formula & space group & case & method & result \\
\hline
tetragonal Li2AgZn & P4/mmm, no. 123 & P = 6 GPa & r²SCAN & mean density of states in a window of roughly ±0.2 eV centred on EF 0.281 states/eV per atom \\
ZrPdAgSn & F-43m & - & MS2 & mean density of states in a window of roughly ±0.2 eV centred on EF 0.363 states/eV per atom; average vF 6.413 10⁵ m/s \\
trigonal Pt2CuAl6 & P-3m1, no. 164 & - & TM & formation energy from the elements -0.51 eV/atom \\
InGaAt6 & C2 & - & PET-MAD-S 1.6+D3(BJ) (machine-learned potential) & wavenumber of the lowest-lying optical phonon at the Brillouin zone centre (negative if imaginary) 31.85 cm^-1 \\